Simulation summary

An O atom (bonded to 1 Ga and 2 Zn; 2.74 Å from the defect) at an O vacancy holding one H (charge +1; as H on metal; the missing O was bonded to 1 Ga and 3 Zn; nearest metals Ga at 1.8 Å, Zn at 2.1 Å, Zn at 2.3 Å, Zn at 2.8 Å and Zn at 2.9 Å) in melt-quenched amorphous InGaZnO4 (quench rate 270 K/ps) was studied in r2SCAN (remark: such values missed their lab check; a learned potential made the glass), where its ¹⁷O NMR quadrupolar coupling parameter C_Q equals 4.63 MHz and its asymmetry parameter of the nuclear quadrupole interaction equals 0.72.
Within r2SCAN, an O atom (bonded to 2 In and 1 Zn; 3.23 Å from the defect) at interstitial H (charge -1; as H on metal; nearest metals Zn at 1.7 Å, In at 1.9 Å, Zn at 2.6 Å, Zn at 2.8 Å and Zn at 3.2 Å) in amorphous indium zinc oxide with an atomic In:Zn ratio of 1:3 (remark: such values missed their lab check; a learned potential made the glass; usually not the lowest form at this charge) is found to have a ¹⁷O NMR quadrupolar coupling parameter C_Q of 3.30 MHz and an asymmetry parameter of the nuclear quadrupole interaction of 0.19.
An O atom (bonded to 2 In and 2 Zn; 3.37 Å from the defect) at an O vacancy (charge 0; the missing O was bonded to 2 In and 1 Zn; nearest metals In at 1.4 Å, In at 2.1 Å, Zn at 2.2 Å, In at 3.2 Å and Zn at 3.3 Å) in a-In–Ga–Zn–O with cation ratio In:Ga:Zn = 5:1:3 was studied in r2SCAN (remark: such values missed their lab check; a learned potential made the glass), where its ¹⁷O NMR quadrupolar coupling parameter C_Q equals 2.07 MHz and its asymmetry parameter of the nuclear quadrupole interaction equals 0.72.
Within LAK on r²SCAN geometries, an O atom (bonded to 3 In; to 4 In without the defect; 3.33 Å from the defect) at an O vacancy holding one H (charge -1; as H on metal; the missing O was bonded to 3 In; nearest metals In at 2.1 Å, In at 2.2 Å, In at 2.3 Å, In at 2.6 Å and In at 3.6 Å) in a-In–Ga–Zn–O with cation ratio In:Ga:Zn = 10:1:1 (remark: such values missed their lab check; a learned potential made the glass; it may ionize in a larger cell; metals trap two of the electrons, and in HSE06 such forms are almost never as stable as charge +1) is found to have a ¹⁷O NMR quadrupolar coupling parameter C_Q of 3.21 MHz.
An O atom (bonded to 4 Zn; 3.07 Å from the defect) at an O vacancy holding one H (charge +1; as H on metal; the missing O was bonded to 1 In and 3 Zn; nearest metals In at 2.0 Å, Zn at 2.1 Å, Zn at 2.2 Å, Zn at 2.7 Å and Zn at 3.2 Å) in a-In–Ga–Zn–O with cation ratio In:Ga:Zn = 3:1:1 was studied in LAK on r²SCAN geometries (remark: such values missed their lab check; a learned potential made the glass; the sign means little, as η is near 1), where its ¹⁷O NMR quadrupolar coupling parameter C_Q equals 0.85 MHz.
An O atom (bonded to 2 In and 1 Ga; 3.38 Å from the defect) at an O vacancy (charge +2; the missing O was bonded to 1 In and 2 Ga; nearest metals In at 1.8 Å, Ga at 1.9 Å, Ga at 2.2 Å, Ga at 3.5 Å and Zn at 3.7 Å) in a-In–Ga–Zn–O with cation ratio In:Ga:Zn = 1:2:1 was studied in r2SCAN (remark: such values missed their lab check; a learned potential made the glass; includes a lasting rearrangement of the glass), where its ¹⁷O NMR quadrupolar coupling parameter C_Q equals 4.22 MHz and its asymmetry parameter of the nuclear quadrupole interaction equals 0.81.
Within r2SCAN, an O atom (bonded to 2 In and 1 Ga; 3.80 Å from the defect) at an O vacancy holding two H (charge +2; as one H on metal and a hydroxyl; the missing O was bonded to 1 In and 2 Ga; nearest metals Ga at 1.8 Å, Ga at 1.9 Å, In at 2.4 Å, Ga at 3.4 Å and In at 3.8 Å) in amorphous indium gallium oxide with an atomic In:Ga ratio of 1:1 (remark: such values missed their lab check; a learned potential made the glass) is found to have a ¹⁷O NMR quadrupolar coupling parameter C_Q of 4.54 MHz and an asymmetry parameter of the nuclear quadrupole interaction of 0.22.
An O atom (bonded to 3 In and 1 Ga; to 2 In and 1 Ga without the defect; 3.31 Å from the defect) at an O vacancy holding two H (charge 0; as two H on metals; the missing O was bonded to 2 In, 1 Ga and 1 Zn; nearest metals Zn at 1.9 Å, In at 2.2 Å, Ga at 2.3 Å, In at 2.6 Å and Zn at 3.1 Å) in a-In–Ga–Zn–O with cation ratio In:Ga:Zn = 2:1:2 was studied in r2SCAN (remark: such values missed their lab check; a learned potential made the glass; includes a lasting rearrangement of the glass), where its ¹⁷O NMR quadrupolar coupling parameter C_Q equals 4.54 MHz and its asymmetry parameter of the nuclear quadrupole interaction equals 0.57.
An O atom (bonded to 2 In and 2 Zn; 3.80 Å from the defect) at an O vacancy holding one H (charge +1; as H on metal; the missing O was bonded to 2 In and 1 Zn; nearest metals Zn at 1.9 Å, In at 1.9 Å, In at 2.1 Å, Zn at 3.4 Å and Zn at 3.5 Å) in amorphous In-Zn oxide (In:Zn = 1:1) was studied in HSE06 on r²SCAN geometries (remark: such values missed their lab check; a learned potential made the glass), where its ¹⁷O NMR quadrupolar coupling parameter C_Q equals -2.43 MHz.
Within HSE06 on r²SCAN geometries, an O atom (bonded to 1 Ga and 3 Zn; 2.72 Å from the defect) at an O vacancy (charge 0; the missing O was bonded to 2 In and 1 Ga; nearest metals Ga at 1.5 Å, In at 1.8 Å, Zn at 3.2 Å, In at 3.3 Å and Zn at 3.4 Å) in a-In–Ga–Zn–O with cation ratio In:Ga:Zn = 5:1:6 (remark: such values missed their lab check; a learned potential made the glass; includes a lasting rearrangement of the glass) is found to have a ¹⁷O NMR quadrupolar coupling parameter C_Q of 4.25 MHz.
Within LAK on r²SCAN geometries, an O atom (bonded to 3 In and 1 Ga at 1.90 to 2.32 Å) in amorphous indium gallium oxide with an atomic In:Ga ratio of 3:1 (no defects, quench #3) (remark: such values missed their lab check; a learned potential made the glass) is found to have a ¹⁷O NMR quadrupolar coupling parameter C_Q of -2.06 MHz.
Within HSE06 on r²SCAN geometries, an O atom (bonded to 1 In, 1 Ga and 1 Zn at 1.83 to 2.11 Å) in amorphous In-Ga-Zn oxide (In:Ga:Zn = 1:1:2) (defect-free, quenched sample 5) (remark: such values missed their lab check; a learned potential made the glass) is found to have a ¹⁷O NMR quadrupolar coupling parameter C_Q of 4.66 MHz.